DFT results

monocation [Cr(C2O4)(H2O)4]⁺ in water solution, octahedral, quartet, ligand bound by 2 carboxyl O; ligand, in any protonation state: oxalate | ωB97M-V/SMD//B3LYP-D4 with no outer waters | smallest Wiberg index between chromium and a coordinated carboxyl oxygen: 0.48 | maximum Cr–O(carboxyl) Wiberg bond index (WBI): 0.49 | smallest Wiberg bond order among the Cr–OH2 bonds: 0.30 | maximum chromium–water bond order (Wiberg): 0.33